compound	system	theory	remark	result
W (110), bare	reaction Hf(NMe2)4 → C8H23HfN4* + H* (by C-H scission; Hf(NMe2)4 = tetrakis(dimethylamido)hafnium) at a full inhibitor layer of benzaldehyde (bound by benzaldehyde → C7H5O* + ½ H2; 2.0 per nm²), at a gas pressure of 10 Pa, in a 1.48 nm² simulation cell	transition-state theory on r²SCAN+rVV10	not checked against measurements; assumes that the H is carried off; with estimated vibrations	log10 of the net rate per site in s⁻¹ at 150 °C, for this reaction in the absence of competing ones -0.3; log10 of the net rate per site in s⁻¹ at 250 °C, for this reaction in the absence of competing ones -1.5; log10 of the net rate per site in s⁻¹ at 350 °C, for this reaction in the absence of competing ones -2.4
dissociative electron attachment to gas-phase SeI₄ yielding I⁻ and SeI₃	-	B2GP-PLYP-D3(BJ)//ωB97X-D3(BJ)	not checked against measurements	thermodynamic energy threshold E_thr at 0 K -2.21 eV
gas-phase dissociative ionization e⁻ + ZrF4(PMe3) → ZrF4 + PMe3⁺ + 2 e⁻	-	B2GP-PLYP-D3(BJ)//ωB97X-D3(BJ)	not checked against measurements	thermodynamic energy threshold E_thr at 0 K 8.64 eV
La/Ta co-substituted Pca2₁ Hf₀.₅Zr₀.₅O₂ (La on 3.12% of cation sites, Ta on 3.12% of cation sites)	stress-free cell, one SQS of composition Hf₁₅Zr₁₅LaTaO₆₄, uniform +P to -P reversal, polar ↔ spacer layers	PBEsol	not checked against measurements; another path to the same state is lower	energy barrier for polarization reversal 82.4 meV per formula unit